We ran RPBE ΔSCF on r²SCAN+rVV10 geometries on a Ru atom (bonded to 5 O, and to 2 Ru of the surface) of intact adsorbed Ru(acac)3 on clean (0001) surface of ruthenium (surface coverage 0.63 nm⁻²) (remark: its lab check passed, but had no case like this; partly dissociated, with a bond stretched by over 18%; less sure for a transition metal in a compound) and found that its core-level Ru 3d5/2 binding energy (from the Fermi level, calibrated to one measured line) is 280.52 eV and its core-level Ru 3d5/2 binding-energy shift (relative to the substrate's own line) is 0.52 eV.